DD-PBE0 on HSE06 geometries predicts that a Zn vacancy (V_Zn) in zincite (zinc(II) oxide) (charge -1, spin 1/2, about Cs symmetry, nucleus: Zn with 4 O at 1.96 to 1.98 Å, 4.82 Å from the atom with the most spin, mean of 2 alike) (remark: the sign means little, as η is near 1) has a ⁶⁷Zn electric quadrupole coupling e²qQ/h of 2.84 MHz.